Simulation summary

tetragonal Mg₂Ir₅BeB₂ (space group P4/mbm, no. 127) by a learned potential, quasi-harmonic to first order, on a structure that the potential relaxed and DFT didn't => linear thermal expansion coefficient αc at 300 K calculated with a machine learning interatomic potential 7.6 ppm/K
YSi (space group Pnma) by a learned potential, quasi-harmonic to first order, on a structure that the potential relaxed and DFT didn't => linear thermal expansion coefficient αc at 300 K calculated with a machine learning interatomic potential 7.6 ppm/K
cubic La₄Ga₃ (space group I-43d, no. 220) by a learned potential, quasi-harmonic to first order, on a structure that the potential relaxed and DFT didn't => linear thermal expansion coefficient αc at 300 K calculated with a machine learning interatomic potential 12.2 ppm/K
tetragonal Ti₅GaSb₂ (space group I4/mcm, no. 140) by a learned potential, quasi-harmonic to first order, on a structure that the potential relaxed and DFT didn't => linear thermal expansion coefficient αc at 300 K calculated with a machine learning interatomic potential 14.2 ppm/K
cubic Nd₃MgO (space group Pm-3m, no. 221) by PET-OMat, quasi-harmonic to first order, on a structure that the potential relaxed and DFT didn't => linear thermal expansion coefficient αc at 300 K calculated with a machine learning interatomic potential 12.3 ppm/K
orthorhombic GdCo₂B₆ (space group Immm, no. 71) by a learned potential, quasi-harmonic to first order, on a structure that the potential relaxed and DFT didn't => linear thermal expansion coefficient αc at 300 K calculated with a machine learning interatomic potential 6.8 ppm/K
cubic BaAu₄Sn₁₂ (space group Im-3, no. 204) by a learned potential, quasi-harmonic to first order, on a structure that the potential relaxed and DFT didn't => linear thermal expansion coefficient αc at 300 K calculated with a machine learning interatomic potential 11.5 ppm/K
cubic LuCu₂Ga (space group Fm-3m, no. 225) by a learned potential, quasi-harmonic to first order, on a structure that the potential relaxed and DFT didn't => linear thermal expansion coefficient αc at 300 K calculated with a machine learning interatomic potential 16.8 ppm/K
La4In3 (space group I-43d) by a learned potential, quasi-harmonic to first order, on a structure that the potential relaxed and DFT didn't => linear thermal expansion coefficient αc at 300 K calculated with a machine learning interatomic potential 11.1 ppm/K
hexagonal Mg₂Ir₃Ge (space group P6₃/mmc, no. 194) by a learned potential, quasi-harmonic to first order, on a structure that the potential relaxed and DFT didn't => linear thermal expansion coefficient αc at 300 K calculated with a machine learning interatomic potential 7.6 ppm/K
tetragonal LiNi₂CrO₄ (space group I4/mmm, no. 139) by a learned potential, quasi-harmonic to first order, on a structure that the potential relaxed and DFT didn't => linear thermal expansion coefficient αc at 300 K calculated with a machine learning interatomic potential 14.3 ppm/K
orthorhombic Co₈Al₃B₆ (space group Cmmm, no. 65) by a learned potential, quasi-harmonic to first order, on a structure that the potential relaxed and DFT didn't => linear thermal expansion coefficient αc at 300 K calculated with a machine learning interatomic potential 7.8 ppm/K
Li2CoO3 (space group Fddd) by a learned potential, quasi-harmonic to first order, on a structure that the potential relaxed and DFT didn't => linear thermal expansion coefficient αc at 300 K calculated with a machine learning interatomic potential 13.1 ppm/K
rhombohedral SrTaN₂ (space group R-3m, no. 166) by a learned potential, quasi-harmonic to first order, on a structure that the potential relaxed and DFT didn't => linear thermal expansion coefficient αc at 300 K calculated with a machine learning interatomic potential 7.5 ppm/K
orthorhombic LuMgNi₂B₈ (space group Amm2, no. 38) by PET-OMat, quasi-harmonic to first order, on a structure that the potential relaxed and DFT didn't => linear thermal expansion coefficient αc at 300 K calculated with a machine learning interatomic potential 6.3 ppm/K
cubic Lu₃MnPd₈Sn₄ (space group Pm-3m, no. 221) by a learned potential, quasi-harmonic to first order, on a structure that the potential relaxed and DFT didn't => linear thermal expansion coefficient αc at 300 K calculated with a machine learning interatomic potential 16.2 ppm/K
rhombohedral CuCrO₂ (space group R-3m, no. 166) by a learned potential, quasi-harmonic to first order, on a structure that the potential relaxed and DFT didn't => linear thermal expansion coefficient αc at 300 K calculated with a machine learning interatomic potential 1.4 ppm/K
LuGaTe2 (space group Fd-3m) by a learned potential, quasi-harmonic to first order, on a structure that the potential relaxed and DFT didn't => linear thermal expansion coefficient αc at 300 K calculated with a machine learning interatomic potential 17.3 ppm/K
Pr2MgAu5Zn2 (space group R-3m) by a learned potential, quasi-harmonic to first order, on a structure that the potential relaxed and DFT didn't => linear thermal expansion coefficient αc at 300 K calculated with a machine learning interatomic potential 15.2 ppm/K
cubic Ba₂CoTeO₆ (space group Fm-3m, no. 225) by a learned potential, quasi-harmonic to first order, on a structure that the potential relaxed and DFT didn't => linear thermal expansion coefficient αc at 300 K calculated with a machine learning interatomic potential 10.3 ppm/K
Nb5B3C (space group Cmcm) by a learned potential, quasi-harmonic to first order, on a structure that the potential relaxed and DFT didn't => linear thermal expansion coefficient αc at 300 K calculated with a machine learning interatomic potential 3.1 ppm/K
tetragonal Ir₅CuZn₂B₂ (space group P4/mbm, no. 127) by a learned potential, quasi-harmonic to first order, on a structure that the potential relaxed and DFT didn't => linear thermal expansion coefficient αc at 300 K calculated with a machine learning interatomic potential 5.8 ppm/K
tetragonal NaSc₄P₄ (space group P4/nmm, no. 129) by a learned potential, quasi-harmonic to first order, on a structure that the potential relaxed and DFT didn't => linear thermal expansion coefficient αc at 300 K calculated with a machine learning interatomic potential 16.6 ppm/K
Tb3Rh4In (space group P4/mmm) by a learned potential, quasi-harmonic to first order, on a structure that the potential relaxed and DFT didn't => linear thermal expansion coefficient αc at 300 K calculated with a machine learning interatomic potential 8.4 ppm/K
orthorhombic Zr₃C₂ (space group Fddd, no. 70) by a learned potential, quasi-harmonic to first order, on a structure that the potential relaxed and DFT didn't => linear thermal expansion coefficient αc at 300 K calculated with a machine learning interatomic potential 5.0 ppm/K
cubic Zr₃Ni₃Sb₄ (space group I-43d, no. 220) by a learned potential, quasi-harmonic to first order, on a structure that the potential relaxed and DFT didn't => linear thermal expansion coefficient αc at 300 K calculated with a machine learning interatomic potential 10.5 ppm/K
β-MnO₂ by a learned potential, quasi-harmonic to first order, on a structure that the potential relaxed and DFT didn't => linear thermal expansion coefficient αc at 300 K calculated with a machine learning interatomic potential 5.8 ppm/K [experimental value: linear thermal expansion coefficient 6.92 10⁻⁶/K (rutile (β), along c)]
Zr3Mo2Al3B (space group P63/mcm) by a learned potential, quasi-harmonic to first order, on a structure that the potential relaxed and DFT didn't => linear thermal expansion coefficient αc at 300 K calculated with a machine learning interatomic potential 3.6 ppm/K
LaRh6CuGa9 (space group I4mm) by a learned potential, quasi-harmonic to first order, on a structure that the potential relaxed and DFT didn't => linear thermal expansion coefficient αc at 300 K calculated with a machine learning interatomic potential 15.3 ppm/K
cubic LaLuCo₄ (space group F-43m, no. 216) by a learned potential, quasi-harmonic to first order, on a structure that the potential relaxed and DFT didn't => linear thermal expansion coefficient αc at 300 K calculated with a machine learning interatomic potential 14.2 ppm/K
Mg2Pd5ZnB2 (space group P4/mbm) by a learned potential, quasi-harmonic to first order, on a structure that the potential relaxed and DFT didn't => linear thermal expansion coefficient αc at 300 K calculated with a machine learning interatomic potential 5.1 ppm/K
BaPd4Sb12 (space group Im-3) by a learned potential, quasi-harmonic to first order, on a structure that the potential relaxed and DFT didn't => linear thermal expansion coefficient αc at 300 K calculated with a machine learning interatomic potential 10.0 ppm/K